According to a learned potential, harmonic, on a structure that the potential relaxed and DFT didn't, Ru2LaGe2 (I4/mmm, tetragonal) (element: Ge) has a lowest Γ-point optical phonon frequency from a machine-learned potential (negative if imaginary) of 111 cm^-1, a highest Γ-point phonon frequency without LO-TO splitting (machine-learning potential) of 288 cm^-1, a lowest cell-doubling zone-boundary phonon frequency (MLIP, imaginary modes shown as negative) of 78 cm^-1, a MLIP minimum phonon frequency ω_min (negative if imaginary, otherwise 0) of 0 cm^-1, a highest phonon wavenumber calculated with a machine-learning force field of 289 cm^-1 and a ⟨ωph⟩ (ML potential) of 174 cm^-1.
According to a learned potential, harmonic, on a structure that the potential relaxed and DFT didn't, Ir5LaGe3 (Pnma, orthorhombic) (element: Ge) has a lowest Γ-point optical phonon frequency from a machine-learned potential (negative if imaginary) of 25 cm^-1, a highest Γ-point phonon frequency without LO-TO splitting (machine-learning potential) of 301 cm^-1, a lowest cell-doubling zone-boundary phonon frequency (MLIP, imaginary modes shown as negative) of 14 cm^-1, a MLIP minimum phonon frequency ω_min (negative if imaginary, otherwise 0) of 0 cm^-1, a highest phonon wavenumber calculated with a machine-learning force field of 305 cm^-1 and a ⟨ωph⟩ (ML potential) of 152 cm^-1.
At the a learned potential, harmonic, on a structure that the potential relaxed and DFT didn't level, LaAgTe2 (P-42_1m, tetragonal) shows a lowest Γ-point optical phonon frequency from a machine-learned potential (negative if imaginary) of 39 cm^-1, a highest Γ-point phonon frequency without LO-TO splitting (machine-learning potential) of 157 cm^-1, a lowest cell-doubling zone-boundary phonon frequency (MLIP, imaginary modes shown as negative) of 13 cm^-1, a MLIP minimum phonon frequency ω_min (negative if imaginary, otherwise 0) of 0 cm^-1, a highest phonon wavenumber calculated with a machine-learning force field of 181 cm^-1 and a ⟨ωph⟩ (ML potential) of 89 cm^-1.
According to PET-MAD, harmonic (on a structure that the potential relaxed and DFT didn't), TlCdBaH (P4/nmm, tetragonal) has a lowest Γ-point optical phonon frequency from a machine-learned potential (negative if imaginary) of 29 cm^-1, a highest Γ-point phonon frequency without LO-TO splitting (machine-learning potential) of 663 cm^-1, a lowest cell-doubling zone-boundary phonon frequency (MLIP, imaginary modes shown as negative) of 20 cm^-1, a MLIP minimum phonon frequency ω_min (negative if imaginary, otherwise 0) of 0 cm^-1, a highest phonon wavenumber calculated with a machine-learning force field of 748 cm^-1 and a ⟨ωph⟩ (ML potential) of 215 cm^-1.
At the a learned potential, harmonic, on a structure that the potential relaxed and DFT didn't level, PdNa2F4 (P4/mmm, tetragonal) (element: Na) shows a lowest Γ-point optical phonon frequency from a machine-learned potential (negative if imaginary) of -84 cm^-1, a highest Γ-point phonon frequency without LO-TO splitting (machine-learning potential) of 584 cm^-1, a lowest cell-doubling zone-boundary phonon frequency (MLIP, imaginary modes shown as negative) of -98 cm^-1, a MLIP minimum phonon frequency ω_min (negative if imaginary, otherwise 0) of -98 cm^-1 and a highest phonon wavenumber calculated with a machine-learning force field of 631 cm^-1.
According to PET-MAD, harmonic (on a structure that the potential relaxed and DFT didn't), ordered Mg0.5Zn0.5ThN2 (Pmc2_1, orthorhombic) has a lowest Γ-point optical phonon frequency from a machine-learned potential (negative if imaginary) of 49 cm^-1, a highest Γ-point phonon frequency without LO-TO splitting (machine-learning potential) of 611 cm^-1, a lowest cell-doubling zone-boundary phonon frequency (MLIP, imaginary modes shown as negative) of 33 cm^-1, a MLIP minimum phonon frequency ω_min (negative if imaginary, otherwise 0) of 0 cm^-1, a highest phonon wavenumber calculated with a machine-learning force field of 611 cm^-1 and a ⟨ωph⟩ (ML potential) of 284 cm^-1.
At the PET-MAD, harmonic (on a structure that the potential relaxed and DFT didn't) level, GaPBr4Cl4 (P-4m2) shows a lowest Γ-point optical phonon frequency from a machine-learned potential (negative if imaginary) of 3 cm^-1, a highest Γ-point phonon frequency without LO-TO splitting (machine-learning potential) of 633 cm^-1, a lowest cell-doubling zone-boundary phonon frequency (MLIP, imaginary modes shown as negative) of -15 cm^-1, a MLIP minimum phonon frequency ω_min (negative if imaginary, otherwise 0) of -15 cm^-1 and a highest phonon wavenumber calculated with a machine-learning force field of 649 cm^-1.
At the PET-OMat, harmonic, on a structure that the potential relaxed and DFT didn't level, CaMg2In (Fm-3m) shows a lowest Γ-point optical phonon frequency from a machine-learned potential (negative if imaginary) of 108 cm^-1, a highest Γ-point phonon frequency without LO-TO splitting (machine-learning potential) of 226 cm^-1, a lowest cell-doubling zone-boundary phonon frequency (MLIP, imaginary modes shown as negative) of 25 cm^-1, a MLIP minimum phonon frequency ω_min (negative if imaginary, otherwise 0) of 0 cm^-1, a highest phonon wavenumber calculated with a machine-learning force field of 231 cm^-1 and a ⟨ωph⟩ (ML potential) of 138 cm^-1.